Within r2SCAN, a PdSrTeO6(10-11) slab (space group P312) (remark: may be polar) is found to have a surface energy per unit area of 1.1 J m-2.
an AlFe5Mn2(0001) slab (space group R-3m) was studied in r2SCAN, where its surface energy per unit area equals 2.3 J m-2.